Relaxed structures from a DFT study of trisilylamine adsorbed on bare bixbyite In2O3(111)

They can include metastable forms and reference structures, such as a clean host or a free molecule. Learned potentials proposed many of the starting structures, and made any amorphous part.

A slab (H9In48NO72Si3), relaxed in r2SCAN+rVV10 with the first 40 atoms held:
133
Lattice="14.3236 0 0 -7.1618 12.4046 0 0 0 29" pbc="T T F"
O -0.072 6.263 5
O 1.769 9.211 5
O -1.705 9.331 5
O 3.417 6.011 5.369
O -3.668 6.436 5.37
O 0.243 12.359 5.369
O 10.505 0.03 5.508
O 8.788 2.981 5.468
O 1.933 3.287 5.507
O 5.347 3.3 5.468
O 7.343 6.12 5.468
O 9.039 9.083 5.508
In -0.003 8.268 5.784
In 6.966 1.944 5.857
In 9.152 5.06 5.857
In 5.36 5.396 5.857
In -1.804 5.543 5.966
In 3.259 8.071 5.965
In -1.462 11.191 5.966
In 10.611 2.016 6.104
In 3.6 2.203 6.105
In 1.517 5.307 6.093
In 7.268 8.181 6.105
In -3.327 8.433 6.094
In 1.802 11.065 6.093
In 0.326 2.225 6.333
In -5.4 11.005 6.333
In 5.066 11.575 6.333
O 1.904 0.682 6.372
O 12.775 1.308 6.37
O 6.798 10.41 6.373
O 5.116 0.781 6.595
O 11.085 4.04 6.595
O 5.277 7.579 6.595
O -0.346 4.232 6.854
O 3.665 9.989 6.854
O -3.326 10.585 6.854
O 1.596 7.308 7.069
O -1.633 7.364 7.07
O 0.03 10.133 7.069
O 7.22 2.195 7.956
O 5.459 5.05 7.955
O 8.806 5.15 7.954
O 10.518 1.813 8.234
O 3.469 2.384 8.24
O 7.491 8.203 8.231
O 1.932 4.864 8.374
O -3.914 8.295 8.367
O 1.975 11.648 8.364
O 0.304 1.987 8.468
O -5.6 11.15 8.473
O 5.281 11.682 8.47
In 10.522 3.988 8.748
In 5.343 1.292 8.759
In 12.58 1.358 8.821
In 5.602 7.124 8.755
In 6.85 10.214 8.816
In 2.034 0.837 8.86
In 0.006 4.129 8.979
In 7.163 4.133 8.97
In -3.585 10.334 8.971
In 3.576 10.337 8.968
In 1.738 6.907 9.125
In -2.046 7.435 9.119
In 0.305 10.456 9.117
In 8.712 1.143 9.19
In 3.802 4.286 9.189
In 8.971 6.977 9.184
O -0.322 6.256 9.488
O 1.879 9.002 9.463
O -1.571 9.528 9.48
O -1.939 3.399 9.57
O 5.182 9.033 9.574
O -3.271 12.379 9.589
O 6.818 0.064 9.714
O 10.843 5.882 9.706
O 3.811 6.461 9.713
O 5.531 3.114 9.985
O 8.869 3.215 9.987
O 7.108 6.072 9.981
O 1.587 0.951 10.923
O 12.742 0.975 10.885
O 7.133 10.527 10.866
O 0.323 3.987 11.119
O -3.837 10.078 11.091
O 3.496 10.684 11.086
O 9.04 0.681 11.344
O 3.27 4.236 11.322
O 9.201 7.487 11.347
O 1.549 6.964 11.505
In -0.322 6.03 11.63
O -1.901 7.576 11.585
In 2.093 9.096 11.597
In -1.758 9.654 11.616
O 0.364 10.259 11.566
In 7.048 0.081 11.844
In -1.578 2.979 11.805
In 10.71 6.069 11.835
In 5.352 9.594 11.845
In -3.831 12.225 11.833
In 3.706 6.25 11.857
In 11.058 0.19 11.974
In 1.853 2.782 12.022
In 8.625 9.472 11.98
In 8.954 2.87 12.089
In 5.196 3.22 12.091
In 7.356 6.325 12.083
In 7.157 12.364 12.125
O -1.964 4.971 12.413
O 3.806 8.242 12.442
O -1.876 11.567 12.449
O 3.725 1.788 12.494
O 6.988 2.139 12.492
O 8.97 4.966 12.474
O 5.546 5.299 12.469
O 10.893 2.244 12.577
O 6.917 8.316 12.576
O -5.458 11.342 12.932
O 5.391 11.455 12.931
O -0.02 1.976 13.02
H 0.32 5.498 13.767
H 2.678 5.817 14.128
N 1.784 3.346 14.261
H 4.437 3.415 14.486
Si 1.485 5.023 14.577
Si 0.29 2.254 14.806
H -0.972 3.057 14.923
H 0.416 0.767 14.961
Si 3.233 2.825 15.151
H 3.299 1.36 15.267
H 1.199 5.355 15.988
H 0.734 2.515 16.261
H 3.209 3.464 16.493

A slab (H9In48NO72Si3), relaxed in r2SCAN+rVV10 with the first 40 atoms held:
133
Lattice="14.3236 0 0 -7.1618 12.4046 0 0 0 29" pbc="T T F"
O -0.072 6.263 5
O 1.769 9.211 5
O -1.705 9.331 5
O 3.417 6.011 5.369
O -3.668 6.436 5.37
O 0.243 12.359 5.369
O 10.505 0.03 5.508
O 8.788 2.981 5.468
O 1.933 3.287 5.507
O 5.347 3.3 5.468
O 7.343 6.12 5.468
O 9.039 9.083 5.508
In -0.003 8.268 5.784
In 6.966 1.944 5.857
In 9.152 5.06 5.857
In 5.36 5.396 5.857
In -1.804 5.543 5.966
In 3.259 8.071 5.965
In -1.462 11.191 5.966
In 10.611 2.016 6.104
In 3.6 2.203 6.105
In 1.517 5.307 6.093
In 7.268 8.181 6.105
In -3.327 8.433 6.094
In 1.802 11.065 6.093
In 0.326 2.225 6.333
In -5.4 11.005 6.333
In 5.066 11.575 6.333
O 1.904 0.682 6.372
O 12.775 1.308 6.37
O 6.798 10.41 6.373
O 5.116 0.781 6.595
O 11.085 4.04 6.595
O 5.277 7.579 6.595
O -0.346 4.232 6.854
O 3.665 9.989 6.854
O -3.326 10.585 6.854
O 1.596 7.308 7.069
O -1.633 7.364 7.07
O 0.03 10.133 7.069
O 8.79 5.15 7.946
O 7.221 2.176 7.966
O 5.458 5.047 7.956
O 10.521 1.809 8.23
O 3.478 2.379 8.234
O 7.489 8.207 8.233
O 1.936 4.874 8.361
O -3.902 8.3 8.373
O 1.972 11.643 8.364
O 0.314 1.982 8.467
O -5.595 11.14 8.466
O 5.264 11.677 8.473
In 10.53 3.978 8.742
In 2.053 0.823 8.829
In 5.359 1.282 8.765
In 12.586 1.358 8.836
In 5.605 7.127 8.751
In 6.845 10.223 8.822
In 0.009 4.132 8.973
In 7.162 4.133 8.973
In -3.578 10.338 8.967
In 3.554 10.331 9
In 1.733 6.931 9.134
In -2.045 7.423 9.123
In 0.279 10.482 9.083
In 8.73 1.148 9.199
In 3.792 4.282 9.174
In 8.971 6.976 9.183
O -0.298 6.264 9.471
O -1.549 9.547 9.528
O -1.927 3.396 9.577
O 1.793 9.04 9.584
O 5.169 9.037 9.574
O -3.238 12.371 9.577
O 10.824 5.859 9.677
O 3.803 6.465 9.693
O 6.85 0.05 9.772
O 5.519 3.109 9.982
O 8.873 3.232 9.983
O 7.098 6.073 9.987
O 1.652 0.903 10.88
O 12.726 0.953 10.884
O 7.137 10.535 10.869
O 0.359 4.027 11.093
O -3.872 10.1 11.081
O 3.468 10.664 11.134
O 9.071 0.723 11.321
O 3.253 4.223 11.337
O 9.208 7.489 11.337
O -1.964 7.494 11.424
O 1.579 6.935 11.538
In -0.318 6.029 11.618
In -1.902 9.576 11.646
In 2.123 9.058 11.741
In 10.726 6.035 11.808
In 3.734 6.239 11.825
In 5.378 9.604 11.846
In 7.073 0.219 11.913
In -1.505 2.951 11.86
O 0.285 10.161 11.939
In -3.815 12.25 11.866
In 11.063 0.188 12.002
In 1.817 2.726 11.982
In 8.615 9.479 11.991
In 9.007 2.899 12.086
In 5.174 3.237 12.082
In 7.37 6.334 12.087
In 0.019 0.001 12.155
O -1.928 4.96 12.438
O 3.901 8.198 12.445
O -1.841 11.585 12.413
O 7.006 2.251 12.488
O 8.99 4.981 12.485
O 5.551 5.298 12.478
O 3.689 1.841 12.58
O 10.925 2.248 12.606
O 6.935 8.319 12.601
O 0.09 2 12.949
O -5.442 11.344 12.947
O 5.423 11.459 12.937
H -1.185 9.182 13.503
H 0.715 11.71 13.62
Si -0.001 10.262 13.664
H -0.097 6.972 13.881
N 1.372 9.181 14.125
H 3.367 10.918 14.155
H 2.214 6.696 14.535
Si 1.018 7.561 14.683
H -0.651 10.682 14.938
Si 2.648 9.986 15.055
H 3.561 8.944 15.575
H 0.581 7.559 16.1
H 2.044 10.742 16.177

A slab (H9In48NO72Si3), relaxed in r2SCAN+rVV10 with the first 40 atoms held:
133
Lattice="14.3236 0 0 -7.1618 12.4046 0 0 0 29" pbc="T T F"
O -0.072 6.263 5
O 1.769 9.211 5
O -1.705 9.331 5
O 3.417 6.011 5.369
O -3.668 6.436 5.37
O 0.243 12.359 5.369
O 10.505 0.03 5.508
O 8.788 2.981 5.468
O 1.933 3.287 5.507
O 5.347 3.3 5.468
O 7.343 6.12 5.468
O 9.039 9.083 5.508
In -0.003 8.268 5.784
In 6.966 1.944 5.857
In 9.152 5.06 5.857
In 5.36 5.396 5.857
In -1.804 5.543 5.966
In 3.259 8.071 5.965
In -1.462 11.191 5.966
In 10.611 2.016 6.104
In 3.6 2.203 6.105
In 1.517 5.307 6.093
In 7.268 8.181 6.105
In -3.327 8.433 6.094
In 1.802 11.065 6.093
In 0.326 2.225 6.333
In -5.4 11.005 6.333
In 5.066 11.575 6.333
O 1.904 0.682 6.372
O 12.775 1.308 6.37
O 6.798 10.41 6.373
O 5.116 0.781 6.595
O 11.085 4.04 6.595
O 5.277 7.579 6.595
O -0.346 4.232 6.854
O 3.665 9.989 6.854
O -3.326 10.585 6.854
O 1.596 7.308 7.069
O -1.633 7.364 7.07
O 0.03 10.133 7.069
O 7.22 2.193 7.961
O 5.455 5.053 7.957
O 8.806 5.152 7.957
O 10.515 1.813 8.236
O 3.474 2.382 8.235
O 7.489 8.201 8.235
O 1.931 4.865 8.369
O -3.919 8.29 8.364
O 1.974 11.645 8.374
O 0.308 1.988 8.468
O -5.599 11.14 8.466
O 5.279 11.68 8.469
In 2.046 0.825 8.822
In 5.357 1.282 8.764
In 12.58 1.36 8.832
In 10.528 3.985 8.753
In 5.602 7.125 8.754
In 6.849 10.217 8.827
In -0.002 4.134 8.973
In 7.16 4.133 8.969
In -3.589 10.331 8.966
In 3.576 10.337 8.975
In 1.739 6.909 9.115
In -2.051 7.44 9.116
In 0.303 10.462 9.128
In 8.713 1.141 9.207
In 3.792 4.279 9.187
In 8.97 6.975 9.191
O -0.31 6.281 9.482
O 1.883 8.99 9.478
O -1.579 9.532 9.467
O -1.934 3.402 9.58
O 5.18 9.03 9.578
O -3.254 12.372 9.577
O 10.848 5.879 9.712
O 3.802 6.451 9.711
O 6.831 0.074 9.753
O 5.512 3.119 9.981
O 8.866 3.225 9.988
O 7.1 6.068 9.989
O 1.629 0.906 10.874
O 12.729 0.961 10.882
O 7.131 10.538 10.876
O 0.344 4.038 11.095
O -3.848 10.083 11.084
O 3.494 10.683 11.099
O 9.061 0.703 11.356
O 3.24 4.226 11.352
O 9.203 7.484 11.351
O 0.349 10.256 11.521
In -0.328 6.046 11.614
O 1.546 6.962 11.593
O -1.913 7.583 11.567
In 2.098 9.096 11.613
In -1.778 9.665 11.599
In 10.723 6.063 11.84
In 3.714 6.25 11.84
In -3.843 12.238 11.832
In 7.092 0.059 11.91
In -1.516 2.965 11.855
In 5.361 9.606 11.852
In 11.067 0.198 11.988
In 1.802 2.727 11.978
In 8.62 9.479 11.981
In 8.968 2.878 12.085
In 5.175 3.209 12.077
In 7.357 6.324 12.089
In 0.003 -0.001 12.159
O -1.93 4.986 12.449
O 3.829 8.231 12.435
O 6.981 2.16 12.48
O 8.979 4.972 12.491
O 5.536 5.287 12.485
O -1.904 11.579 12.456
O 3.667 1.832 12.578
O 10.916 2.271 12.587
O 6.921 8.314 12.588
O -5.454 11.342 12.947
O 0.075 2.006 12.951
O 5.403 11.459 12.95
H -0.69 9.38 13.975
H 1.74 9.632 13.965
H 2.924 12.159 14.139
H 5.316 1.092 14.364
N 0.339 11.846 14.392
Si 0.457 10.104 14.572
H 8.759 1.745 14.685
Si 8.946 0.3 14.929
Si 5.984 0.045 15.146
H -2.031 11.269 15.409
H 0.516 9.745 16.012
H 9.233 0.046 16.36
H 6.416 0.608 16.457

A slab (H9In48NO72Si3), relaxed in r2SCAN+rVV10 with the first 40 atoms held:
133
Lattice="14.3236 0 0 -7.1618 12.4046 0 0 0 29" pbc="T T F"
O -0.072 6.263 5
O 1.769 9.211 5
O -1.705 9.331 5
O 3.417 6.011 5.369
O -3.668 6.436 5.37
O 0.243 12.359 5.369
O 10.505 0.03 5.508
O 8.788 2.981 5.468
O 1.933 3.287 5.507
O 5.347 3.3 5.468
O 7.343 6.12 5.468
O 9.039 9.083 5.508
In -0.003 8.268 5.784
In 6.966 1.944 5.857
In 9.152 5.06 5.857
In 5.36 5.396 5.857
In -1.804 5.543 5.966
In 3.259 8.071 5.965
In -1.462 11.191 5.966
In 10.611 2.016 6.104
In 3.6 2.203 6.105
In 1.517 5.307 6.093
In 7.268 8.181 6.105
In -3.327 8.433 6.094
In 1.802 11.065 6.093
In 0.326 2.225 6.333
In -5.4 11.005 6.333
In 5.066 11.575 6.333
O 1.904 0.682 6.372
O 12.775 1.308 6.37
O 6.798 10.41 6.373
O 5.116 0.781 6.595
O 11.085 4.04 6.595
O 5.277 7.579 6.595
O -0.346 4.232 6.854
O 3.665 9.989 6.854
O -3.326 10.585 6.854
O 1.596 7.308 7.069
O -1.633 7.364 7.07
O 0.03 10.133 7.069
O 5.435 5.031 7.949
O 7.212 2.203 7.951
O 8.798 5.149 7.956
O 10.525 1.8 8.248
O 3.467 2.39 8.235
O 7.48 8.212 8.251
O 1.925 4.875 8.387
O -3.913 8.296 8.374
O 1.994 11.627 8.424
O 0.299 1.982 8.495
O -5.608 11.151 8.508
O 5.31 11.659 8.524
In 5.35 1.292 8.731
In 10.526 3.985 8.741
In 5.599 7.093 8.718
In 2.06 0.838 8.76
In 12.581 1.346 8.797
In 6.894 10.207 8.882
In -0.006 4.15 8.97
In 7.147 4.131 8.958
In -3.594 10.322 8.982
In 3.591 10.336 8.983
In 8.679 1.153 9.139
In 1.749 6.928 9.117
In -2.05 7.433 9.113
In 0.292 10.442 9.124
In 3.795 4.288 9.17
In 8.967 6.956 9.152
O -0.299 6.284 9.512
O -1.589 9.532 9.528
O 12.387 3.345 9.611
O 1.927 9.025 9.56
O 5.206 9.021 9.579
O -3.26 12.39 9.565
O 6.796 0.046 9.704
O 10.888 5.85 9.705
O 3.805 6.478 9.734
O 5.512 3.097 9.992
O 8.854 3.228 9.974
O 7.052 6.042 9.974
O 1.658 0.93 10.865
O 12.71 0.895 10.972
O 0.307 4.006 11.12
O -3.919 10.192 11.127
O 7.139 10.498 11.122
O 9.163 7.402 11.235
O 8.961 0.707 11.271
O 3.238 4.222 11.308
O 3.719 10.673 11.292
In -0.341 6.071 11.647
O 1.539 6.954 11.632
O -1.945 7.585 11.592
O 0.36 10.272 11.621
In 2.072 9.092 11.698
In 5.4 9.289 11.709
In -1.812 9.654 11.661
In -3.721 12.307 11.749
In 7.023 0.067 11.84
In 10.882 0.276 11.837
In -1.603 3.038 11.798
In 10.704 6.081 11.841
In 0.075 0.047 11.921
In 1.842 2.789 11.941
In 3.675 6.216 11.865
In 8.877 2.916 12.065
In 5.179 3.202 12.089
In 7.34 6.233 12.068
In 8.799 9.247 12.257
O 6.956 2.118 12.512
O 10.842 2.293 12.52
O -1.946 5.002 12.469
O 8.975 4.964 12.522
O 5.5 5.257 12.51
O 3.791 8.196 12.498
O -1.891 11.577 12.489
O 3.644 1.847 12.593
O 6.9 8.196 12.612
O 0.08 2.039 12.959
O -5.37 11.588 13.129
H -4.625 8.856 13.728
O 11.171 0.039 14.104
H 5.179 10.259 14.192
H 11.134 1.005 14.254
N 6.73 12.367 14.315
H 12.662 2.602 14.429
Si -6.022 11.625 14.628
Si -0.416 1.808 14.719
Si 5.281 11.602 14.826
H 0.845 2.466 15.18
H 8.051 10.269 15.174
H 1.928 0.038 15.572
H 13.414 1.456 16.137
H 5.049 11.527 16.278
